With G0W0 from r²SCAN, we obtain for YInN2 (Pmma) a theoretical minimum direct gap minus fundamental gap from G0W0, excluding exciton binding of 0.05 eV.

With G0W0 from r²SCAN, we obtain for beta-MgMoO4 (C2/m) a theoretical minimum direct gap minus fundamental gap from G0W0, excluding exciton binding of 0.04 eV.

With G0W0 from r²SCAN, we obtain for K2NaTlO3 (P2_1/c) a theoretical minimum direct gap minus fundamental gap from G0W0, excluding exciton binding of 0.00 eV.

Calculations on chalcopyrite silver gallium ditelluride with G0W0 from r²SCAN yield a theoretical minimum direct gap minus fundamental gap from G0W0, excluding exciton binding of 0.00 eV.

Calculations on ZnCN2 (I-42d) with G0W0 from r²SCAN yield a theoretical minimum direct gap minus fundamental gap from G0W0, excluding exciton binding of 0.43 eV.

Calculations on Ba2In2O5 (Ima2) with G0W0 from r²SCAN yield a theoretical minimum direct gap minus fundamental gap from G0W0, excluding exciton binding of 0.00 eV.

Calculations on YAP (yttrium monoaluminate) with G0W0 from r²SCAN yield a theoretical minimum direct gap minus fundamental gap from G0W0, excluding exciton binding of 0.00 eV.

Calculations on ordered Mg0.2Zn0.8Se (P3m1) with G0W0 from r²SCAN yield a theoretical minimum direct gap minus fundamental gap from G0W0, excluding exciton binding of 0.00 eV.

Calculations on barium hexagallate (P6_3/mmc) with G0W0 from r²SCAN yield a theoretical minimum direct gap minus fundamental gap from G0W0, excluding exciton binding of 0.00 eV.

With G0W0 from r²SCAN, we obtain for Ca3CdTe4 (P-43m) a theoretical minimum direct gap minus fundamental gap from G0W0, excluding exciton binding of 0.00 eV.

With G0W0 from r²SCAN, we obtain for Sc2GeTe4 (R-3m) a theoretical minimum direct gap minus fundamental gap from G0W0, excluding exciton binding of 0.36 eV.

With G0W0 from r²SCAN, we obtain for Sr4As2O (I4/mmm) a theoretical minimum direct gap minus fundamental gap from G0W0, excluding exciton binding of 0.06 eV.

With G0W0 from r²SCAN, we obtain for ordered Mg0.4Cd0.6Se (Cmc2_1) a theoretical minimum direct gap minus fundamental gap from G0W0, excluding exciton binding of 0.00 eV.

Calculations on Aurivillius-phase Bi2W2O9 (Pbcn) with G0W0 from r²SCAN yield a theoretical minimum direct gap minus fundamental gap from G0W0, excluding exciton binding of 0.08 eV.

With G0W0 from r²SCAN, we obtain for MgAl2GeN4 (Pmn21) a theoretical minimum direct gap minus fundamental gap from G0W0, excluding exciton binding of 0.00 eV.

Calculations on ordered Mg0.25Hg0.75S (P-43m) with G0W0 from r²SCAN yield a theoretical minimum direct gap minus fundamental gap from G0W0, excluding exciton binding of 0.00 eV.

With G0W0 from r²SCAN, we obtain for Ba2AuTaO6 (P2_1/m) a theoretical minimum direct gap minus fundamental gap from G0W0, excluding exciton binding of 0.00 eV.

Calculations on CaMo5O8 (P2_1/c) with G0W0 from r²SCAN yield a theoretical minimum direct gap minus fundamental gap from G0W0, excluding exciton binding of 0.00 eV.